First-principles data

DD-PBE0 + transition-state theory with r2SCAN prefactors run on hydrogen interstitial (H_i) in amorphous In-Zn oxide with In:Zn = 5:1, 174-atom model no. 5 (remark: a learned potential made the glass; the activation energy is too high, to judge by measurements) finished: activation energy E_a for diffusion of the defect with charge +1 between 100 and 400 °C = 1.35 eV, lg(D_0 / cm² s⁻¹), charge state +1, Arrhenius fit over 100–400 °C = -0.4
LAK + Landauer transport run on the hcp Ru(0001) / δ-Ni2Si(010) junction, listed from the bottom up, matched at 11:2 surface cells, strained by up to 1.8%, each crystal's close-packed rows turned from the last one's by 1° (remark: the same calculation in r2SCAN missed its lab check on sharp joins of pure metals; an idealized interface) finished: area-specific resistance = 1.53 fΩ m², 1 − T̄ for electrons incident from the lower Ru (T̄ = mean transmission probability) = 77.3 %, average electron reflection probability on incidence from the upper Ni₂Si = 41.0 %, Landauer conductance per unit cross-sectional area = 0.3865 ×10¹⁵ S/m²
rev-vdW-DF2//r2SCAN+rVV10 run on Al(111) at a terrace loading of 0.9 I/nm², etch step *AlI + *I → AlI2(g) (the Al is an adatom, and takes I from the terrace), 1.10 nm² slab cell (remark: not checked against measurements; the open-shell product is less sure; the saddle may be that of another motion) finished: overall barrier including desorption (largest rise from any state to a later one) = 2.38 eV
HSE06 on r2SCAN geometries run on amorphous In-Ga-Zn-O (In:Ga:Zn = 2:1:3), O atom (bonded to 1 Ga and 2 Zn; 2.78 Å from the defect) at an O vacancy (charge +2; the missing O was bonded to 2 In, 1 Ga and 1 Zn; nearest metals In at 2.4 Å, In at 2.5 Å, Zn at 2.6 Å, Ga at 2.8 Å and Zn at 2.9 Å) (remark: such values missed their lab check; a learned potential made the glass) finished: ¹⁷O QCC (C_Q) = 4.83 MHz
DFT (r2SCAN) run on gallium(III) nitride (GaN), pair made of an O substitutional on N and a N monovacancy, charge state 0 (remark: such values missed their lab check) finished: N 1s initial-state CLS (binding-energy scale, perfect-crystal reference) of one atom at a distance of 2.7 Å from the defect centre = 0.10 eV, initial-state contribution to the N 1s XPS binding-energy shift from the pristine crystal, averaged over 2 atoms 3.5 Å from the defect centre = 0.10 eV, N 1s initial-state CLS (binding-energy scale, perfect-crystal reference) of one atom at a distance of 3.9 Å from the defect centre = 0.15 eV, initial-state contribution to the N 1s XPS binding-energy shift from the pristine crystal, averaged over 2 atoms 4.1 Å from the defect centre = 0.06 eV, N 1s initial-state CLS (binding-energy scale, perfect-crystal reference) of one atom at a distance of 4.4 Å from the defect centre = -0.18 eV, initial-state contribution to the N 1s XPS binding-energy shift from the pristine crystal, averaged over 2 atoms 4.5 Å from the defect centre = 0.09 eV
ωB97M-V//ωB97X-D3(BJ) run on gaseous TiO(OH)⁺, cation of: hydroxooxotitanium finished: multiplicity of the most stable spin state = 1
DFT-PBEsol run on ZB Al₀.₇₅Sc₀.₂₅N containing 8.33% indium (cation basis), fully relaxed Al₃₂Sc₁₂In₄N₄₈ supercell, one special quasi-random structure (remark: not checked against measurements) finished: relative energy with respect to the wurtzite phase = 83.4 meV per formula unit
HSE06 ΔSCF on r2SCAN+rVV10 geometries run on gaseous triisopropoxooxovanadium (VO(OiPr)3), C atom (bonded to H, O and 2 C; one of 3 alike), free molecule (remark: its lab check passed, but lacked some of these elements) finished: C 1s binding energy (referenced to the vacuum level, calibrated to one measured line) = 292.03 eV, C 1s CLS relative to C coordinated to 4 H in an isolated CH₄ molecule = 1.19 eV
PBE0-D3(BJ)/SMD//B3LYP-D4 run on HF + Si(OH)₃(OSiH₃) → H₂O + SiF(OH)₂(OSiH₃) (in water), purely implicit solvation in pure water, undissociated molecules at 1 M (remark: checked against only a few measurements; the continuum hydrates HF too weakly) finished: G(products) − G(reactants) at 25 °C = -31.6 kJ/mol
r2SCAN+rVV10 run on dried amorphous SiO2, with strained, exposed Si and 1.4 free OH per nm², reaction [C4H9S]* + MoO2Cl2 → Cl* + [C4H9S]MoO2Cl at a full inhibitor layer of butanethiol (bound by BuSH → C4H9S* + H*; 0.7 per nm²), 1.45 nm² cell (remark: not checked against measurements; one patch of a glass that a learned potential made; the slab has a lower form) finished: apparent barrier (transition state vs. separated reactants) = 0.31 eV, barrier height measured from the adsorbed state = 1.04 eV, E(adsorbed products) − E(separated reactants) = -0.63 eV, reaction energy from the separated reactants to the separated products = 0.18 eV
scalar-relativistic r2SCAN run on pair of neutral Br and Y atoms in vacuum, lowest-energy state found, μ > 0 for Y(δ+) polarity finished: electric dipole moment μ(r = 0.7 Å) = 1.55 D, electric dipole moment μ(r = 0.8 Å) = 1.51 D, electric dipole moment μ(r = 0.9 Å) = 1.32 D, electric dipole moment μ(r = 1 Å) = -0.64 D, electric dipole moment μ(r = 1.1 Å) = -0.12 D, electric dipole moment μ(r = 1.2 Å) = -2.32 D
transition-state theory on r2SCAN+rVV10 run on clean W(110), reaction HfCp(NMe2)3 → Hf(C5H5)(NMe2)2* + NMe2* (HfCp(NMe2)3 = (cyclopentadienyl)tris(dimethylamido)hafnium) at a full inhibitor layer of butanoic acid (bound by nPrCOOH → C4H7O* + O* + ½ H2; 4.0 per nm²), 1.48 nm² slab cell, gas phase at 10 Pa (remark: not checked against measurements; from a constrained structure, not a true saddle; the final products' energy is unknown; with estimated vibrations) finished: log10 of net reaction events per site per second at 150 °C, disregarding competing reactions = -36.6, log10 of net reaction events per site per second at 250 °C, disregarding competing reactions = -31.0, log10 of net reaction events per site per second at 350 °C, disregarding competing reactions = -27.1
DFT (r2SCAN) run on antipolar orthorhombic (Pbca) ZrO2 with Gd on 6.25% of the cation sites and compensating vacancies on 1.56% of the O sites, clamped to the polar phase's (001) plane at -3% biaxial strain, in its own lowest orientation, one quasi-random Zr30Gd2O63 cell (remark: not checked against measurements) finished: energy referenced to the polar Pca21 film = -74.1 meV per formula unit
rev-vdW-DF2 run on decomposition of adsorbed Si(CH₃)₂ to adsorbed SiCH₃ and adsorbed CH₃ on the Ni(111) surface finished: C-Si bond length in the transition state (breaking bond) = 2.41 Å, magnitude of the imaginary frequency at the transition state in the rigid-slab approximation = 139 cm-1, net Bader charge of the adsorbate at the transition state = 0.54 e, zero-point vibrational energy correction to the forward reaction barrier = -0.02 eV
LAK on r2SCAN geometries run on amorphous oxide of In and Ga in the atomic ratio 1:1, In atom (bonded to 6 O; 2.38 Å from the defect) at interstitial H (charge -1; as a hydroxyl; nearest metals In at 2.4 Å, In at 2.5 Å, Ga at 2.8 Å, In at 2.9 Å and In at 3.0 Å) (remark: such values missed their lab check, which had only other elements; a learned potential made the glass; it may ionize in a larger cell; metals trap two of the electrons, and in HSE06 such forms are almost never as stable as charge +1; includes a lasting rearrangement of the glass) finished: indium-115 quadrupolar coupling C_Q = -137 MHz
ωB97M-V//PBE0-D3(BJ) run on gas-phase reaction InCl2(NHiPr) → InHCl2 + HN=CMe2 (remark: not checked against measurements) finished: one-step enthalpy of the transition state relative to the reactants at 298 K = 131.9 kJ/mol, ΔG‡ (298 K, 1 bar), one step = 136 kJ/mol, ΔG‡ (500 K, 1 bar), one step = 137 kJ/mol, ΔG‡ (700 K, 1 bar), one step = 138 kJ/mol
ωB97M-V//ωB97X-D3(BJ) run on gas-phase ion-pair formation e⁻ + Sc(OMe) → Sc⁺ + OCH3⁻ + e⁻ (remark: not checked against measurements; unsure, as CCSD(T) disagrees) finished: 0 K thermochemical limit for the reaction = 9.36 eV
optB88-vdW on rev-vdW-DF2 geometries run on clean Ru(0001), ordered monolayer of the phosphonic acid C8H19O3P (R-PO(OH)2 → RPO3* + H2, R = octyl) (remark: not checked against measurements; a small difference, which magnifies errors) finished: differential reaction energy per molecule from 3.17 to 3.97 molecules/nm² (negative = favorable) = -3.7 eV, differential reaction energy per molecule from 3.97 to 4.54 molecules/nm² (negative = favorable) = -2.8 eV
rev-vdW-DF2 run on Mo(CH₃)Cl(ads) on Mo(321) finished: shortest Mo_ads–Mo_surf distance = 2.41 Å, minimum bond length from adsorbed-species carbon to surface molybdenum = 2.33 Å, minimum bond length from adsorbed-species chlorine to surface molybdenum = 2.55 Å, Mo–C bond length in the adsorbate = 2.48 Å, length of the longest C-H bond within the adsorbed species = 1.13 Å, Mo–Cl bond length in the adsorbate = 2.46 Å
harmonic transition-state theory on rev-vdW-DF2 run on protonation of adsorbed acac by CH₃CH₂OH* to form Hacac* and CH₃CH₂O* on Ir(111), Hacac: acetylacetone (enol), acac: acetylacetonate (remark: this method missed its lab check on barriers; the saddle is only one stage's, and another may be higher; DFT didn't follow the whole path) finished: 200 °C forward rate constant per site at unit coverages, log10(k/s⁻¹) = 10.3, 300 °C forward rate constant per site at unit coverages, log10(k/s⁻¹) = 10.8, 400 °C forward rate constant per site at unit coverages, log10(k/s⁻¹) = 11.1
HISS run on an O vacancy with added Cl near the interface of amorphous SiO2 on amorphous InGaZnO4, 0.8 Å into the amorphous InGaZnO4 from interface 1 (remark: one site in one model; the glass itself may hold the carrier; the same calculation in HSE06 missed its lab check) finished: (+3/+2) charge transition level above the a-InGaZnO₄ VBM = 0.49 eV, (+2/+1) charge transition level above the a-InGaZnO₄ VBM = 0.86 eV
B2GP-PLYP-D3(BJ)//ωB97X-D3(BJ) run on the gas-phase dissociative electron attachment e⁻ + ZnHBr → ZnBr⁻ + H (remark: not checked against measurements) finished: 0 K thermochemical limit for the reaction = 1.04 eV
HSE06 ΔSCF on r2SCAN+rVV10 geometries run on pristine MgO(100), Al atom (bonded to 3 Cl, and to O of the surface) of intact adsorbed AlCl3, areal coverage of 0.71 per square nanometer (remark: not checked against measurements) finished: Al 2p3/2 CLS relative to Al coordinated to 3 Cl in an isolated AlCl₃ molecule = -3.42 eV
DFT (r2SCAN) run on amorphous In-Ga-Zn oxide (In:Ga:Zn = 2:1:2), Zn atom (bonded to 4 O; 3.52 Å from the defect) at an O vacancy (charge +2; the missing O was bonded to 2 In, 1 Ga and 1 Zn; nearest metals Zn at 1.9 Å, Ga at 2.0 Å, In at 2.4 Å, In at 2.6 Å and Ga at 3.3 Å) (remark: not checked against measurements; a learned potential made the glass; without the cell's charged background, about 0.2 eV higher per unit of positive charge; with the core hole its sign may differ) finished: Zn 1s binding energy shift in the initial-state approximation, relative to the Zn mean in the pristine film = 0.02 eV, initial-state Zn 1s core-level shift (CLS) from the same atom's binding energy in the pristine structure = 0.29 eV